Calculated properties

r2SCAN meta-GGA gives a Ga atom (bonded to 4 O; 3.89 Å from the defect) at interstitial H (charge -1; as H on metal; nearest metals Ga at 1.6 Å, Zn at 2.9 Å, Zn at 3.1 Å, Ga at 3.2 Å and Zn at 3.4 Å) in amorphous Ga-Zn oxide (Ga:Zn = 1:2) (remark: not checked against measurements; a learned potential made the glass; usually not the lowest form at this charge; without the cell's charged background, about 0.2 eV higher per unit of positive charge; with the core hole its sign may differ) a Ga 1s binding energy shift without final-state effects, relative to the Ga average in the defect-free film of 0.48 eV and a ΔE_B(Ga 1s, initial state) with respect to the same site in the defect-free cell of 0.01 eV.
GGA-PBEsol predicts that Zn diffusion along the Σ17 (410)[001] symmetric tilt grain boundary in fcc Cu (remark: the same calculation in r2SCAN missed its lab check) has an E_m of the Zn–vacancy complex on Cu sites, ∥ [001] of 0.68 eV, an E_m of the Zn–vacancy complex on Cu sites, ∥ [1-40] of 0.91 eV and a Zn interstitial(cy) migration barrier along [001] of 0.32 eV.
HSE06 hybrid DFT predicts that a regular Si-N bond near the Si3N4/Si(001) interface (1.8 Å into the amorphous Si3N4 from interface 1, total charge 0, reaction: among the atoms of Si-N + H2, a step that breaks H-H and forms Si-H, Si-H and N-H) (remark: one path at one site in one model; a more direct path may be much lower; not checked against measurements) has an E_TS − E_IS of 1.56 eV and an E_a,rev of 0.59 eV.
LAK on r²SCAN geometries gives an In atom (bonded to 5 O; 3.47 Å from the defect) at interstitial H (charge -1; as a hydroxyl; nearest metals In at 2.4 Å, In at 2.5 Å, In at 2.7 Å, In at 2.9 Å and In at 2.9 Å) in amorphous In2O3 (remark: such values missed their lab check, which had only other elements; a learned potential made the glass; it may ionize in a larger cell; metals trap two of the electrons, and in HSE06 such forms are almost never as stable as charge +1; includes a lasting rearrangement of the glass) a nuclear quadrupole interaction constant C_Q(¹¹⁵In) of 368 MHz.
B2GP-PLYP-D3(BJ)//ωB97X-D3(BJ) predicts that the gas-phase dissociation MnCp(CO)2(PH3) → MnCp(CO)2 + PH3 (remark: not checked against measurements; the double hybrid and the other functionals disagree; a ground state's spin is unsure; spin-contaminated) has a bond dissociation energy at 0 K of 2.80 eV.
RPBE gives an As dangling bond with mixed Al/Ga/In back bonds (one of each) near the As-terminated In0.5Ga0.5As(001)/Al2O3 interface (1.0 Å into the In0.5Ga0.5As from interface 2, the lower As-terminated (001) face of In0.5Ga0.5As against Al2O3, total charge 0, reaction: As-H + HCl → As-Cl + H2) (remark: one path at one site in one model; an end point may not be fully relaxed; the climb out of an intermediate well exceeds this barrier; more than one step, with one saddle converged; not checked against measurements) an E_TS − E_IS of 0.19 eV.
PBEsol on HSE06 geometries gives Ni_Al in α-aluminum oxide (space group R-3c) (charge -1, spin 1, about C3 symmetry, nucleus: Al with 6 O at 1.83 to 2.01 Å, 2.76 Å from the atom with the most spin, mean of 3 alike) an aluminum-27 nuclear quadrupole coupling eQV_zz/h of 1.57 MHz and a Voronoi spin population of the atom of -0.001 electrons.
HSE06-D3(BJ)//r²SCAN+rVV10 predicts that the etch step (*Si)2(*SiH)Si• + COF2(g) → (*Si)2(*SiH)SiF + COF(g) (the dangling bond taking F from COF2) on Si(100)-(2×1):H with one H per dimer atom (1.18 nm² cell) (remark: not checked against measurements) has a ΔE_ads prior to reaction (< 0 when bound) of -0.22 eV, a ΣE(isolated products) − ΣE(isolated reactants) of -0.36 eV, an energy change on forming the adsorbed products from the separated reactants of -0.56 eV and an E_des of the gaseous product of 0.20 eV.